DFT results

Task: estimate the RPBE//rev-vdW-DF2 result for the elementary step *Al(CH3CH(CH2)CH3)2Br → *Al(CH3CH(CH2)CH3)Br + *CH3CH(CH2)CH3 over the Al-terminated Al3Ti (110) facet (remark: no saddle, as the path falls straight to the products).
Answer: energy of the proposed path's top above the adsorbed reactant 0.01 eV and energy of the proposed path's top relative to the gas-phase reactant 0.01 eV

Q: What does optB88-vdW//rev-vdW-DF2 give for the reaction SiH3OC(CH3)(CHC(CH3)(O))* → SiH2OC(CH3)(CHC(CH3)(O))* + H* on Ir(111) (remark: the same calculation in rev-vdW-DF2 missed its lab check; a lower, chelated state may have been missed; the barrier may be far too high, as the path may not begin at the reactant's lowest pose; it probably has a faster way to split; no saddle was found on the path; further bonds break past the saddle)?
A: The energy of the proposed path's top above the adsorbed reactant is 0.56 eV.

Q: What does r2SCAN+rVV10//rev-vdW-DF2 give for the reaction Cu(Me-amd)* → Cu* + Me-amd* on Al-terminated θ-CuAl2(001) (Me-amd: N,N'-dimethylacetamidinate) (remark: the same calculation in rev-vdW-DF2 missed its lab check; no saddle, as the path falls straight to the products)?
A: The energy of the proposed path's top above the adsorbed reactant is 0.43 eV and the energy of the proposed path's top relative to the gas-phase reactant is -4.40 eV.

Q: What does rev-vdW-DF2 give for the reaction Pt(CH3)3* → Pt(CH3)2* + CH3* on Si-terminated PtSi(011) (axes b < a < c) (remark: this method missed its lab check; no saddle was found on the path)?
A: The energy of the proposed path's top above the adsorbed reactant is 0.00 eV.

Q: What does RPBE//rev-vdW-DF2 give for ligand dissociation MoO2(acac)* → acac* + MoO2* on the (111) facet of Mo (acac: acetylacetonate) (remark: an earlier saddle may be higher; no saddle, and the path may rise further)?
A: The energy of the proposed path's top above the adsorbed reactant is 0.45 eV.

Task: estimate the RPBE//rev-vdW-DF2 result for the decomposition of adsorbed Co(cyclo[CCHCHCHCH]) to an adsorbed cobalt atom and adsorbed cyclo[CCHCHCHCH] on the silicon-terminated (111) surface of CoSi2 (remark: no saddle was found on the path).
Answer: energy of the proposed path's top above the adsorbed reactant 0.97 eV

Task: estimate the optB88-vdW//rev-vdW-DF2 result for the reaction Al(CH3)2Cl2* → Al(CH3)2Cl* + Cl* on Al/Rh-terminated RhAl(110) (remark: the same calculation in rev-vdW-DF2 missed its lab check; no saddle was found on the path).
Answer: energy of the proposed path's top above the adsorbed reactant 0.30 eV

Task: estimate the rev-vdW-DF2 result for the reaction Co(CH2CHCH2)* → Co* + CH2CHCH2* on Co/Si-terminated CoSi(100) precovered with 8.5 SiCl per nm² (1.17 nm² cell) (remark: this method missed its lab check on clean surfaces' barriers; the search may have missed a lower arrangement of the layer; a lower path may have been missed; no saddle, and the path may rise further).
Answer: energy of the proposed path's top above the adsorbed reactant 0.61 eV

Task: estimate the r2SCAN+rVV10//rev-vdW-DF2 result for the reaction cyclo[CH(SiH2)CHCHCHCH]* → (Cp)* + SiH2* on Si-terminated hexagonal MoSi2(10-11) (remark: the same calculation in rev-vdW-DF2 missed its lab check; no saddle was found on the path).
Answer: energy of the proposed path's top above the adsorbed reactant 0.95 eV

Task: estimate the optB88-vdW//rev-vdW-DF2 result for ring cleavage of surface-bound cyclo[CCCHCHCH] to give the open-chain species CCHCHCHC* on Ru(10-11) (remark: the same calculation in rev-vdW-DF2 missed its lab check; no saddle, as the path falls straight to the products).
Answer: energy of the proposed path's top above the adsorbed reactant 0.67 eV

Q: What does optB88-vdW//rev-vdW-DF2 give for the fragmentation of adsorbed Mo(CO)2 into Mo(CO) and CO adspecies on Si-terminated Mo3Si(110) (remark: the same calculation in rev-vdW-DF2 missed its lab check; no saddle, as the path falls straight to the products)?
A: The energy of the proposed path's top above the adsorbed reactant is 0.44 eV.

Q: What does rev-vdW-DF2 give for dissociation of adsorbed SiI2CH2CHCH2 into adsorbed SiICH2CHCH2 and an adsorbed I atom on Si-terminated MnP-type RhSi(011) (axes b < a < c) (remark: this method missed its lab check; no saddle, as the path falls straight to the products)?
A: The energy of the proposed path's top above the adsorbed reactant is 0.14 eV.

Task: estimate the r2SCAN+rVV10//rev-vdW-DF2 result for the reaction CoI2* → CoI* + I* on Co(0001) (remark: the same calculation in rev-vdW-DF2 missed its lab check; no saddle was found on the path).
Answer: energy of the proposed path's top above the adsorbed reactant 0.30 eV

Task: estimate the rev-vdW-DF2 result for the reaction Ta(HCl)NCl2* → TaNCl2* + HCl* on N-terminated ε-TaN(10-11) (remark: this method missed its lab check; freeing the products takes more than this barrier; no saddle was found on the path; a reactant or product has no intact minimum).
Answer: energy of the proposed path's top above the adsorbed reactant 0.00 eV

Task: estimate the RPBE//rev-vdW-DF2 result for the surface reaction SiH3SiH2_ads → SiH3_ads + SiH2_ads on tetragonal WSi2(112), Si termination (remark: no saddle, as the path falls straight to the products).
Answer: energy of the proposed path's top above the adsorbed reactant 0.54 eV

Q: What does r2SCAN+rVV10//rev-vdW-DF2 give for CoCl2* → CoCl* + Cl* on Al/Co-terminated CoAl(110) (remark: the same calculation in rev-vdW-DF2 missed its lab check; the energy of spin polarization is rev-vdW-DF2's; may be off by tenths of an eV, from the treatment of spin; may be too high, as its change with spin is borrowed; it probably has a faster way to split; no saddle was found on the path; the slab's lower magnetic state isn't used)?
A: The energy of the proposed path's top above the adsorbed reactant is 0.24 eV.